First-principles data

## orthorhombic MgSiN2 (space group Pna21), +2% uniaxial strain along [100], other dimensions held
PBE results
mean nearest-neighbor separation: 1.845 Å
shortest center-to-vertex distance in the Mg coordination polyhedron: 2.095 Å
longest Mg–X distance (X = first-shell neighbor): 2.149 Å

## GeHf<sub>2</sub>O<sub>6</sub> (space group C222)
PBE+U results
electron effective mass m*: 0.67 mₑ

## intermetallic MnAg<sub>3</sub> (space group Cmmm)
PBE results
remark: not the ground state
net magnetic moment μ: 1.01 μB/atom

## Ge2SbAlS5, nanosheet, -0.8% biaxial strain in its plane
RPBE results
remark: doubtful
conduction band minimum below the vacuum level: 4.01 eV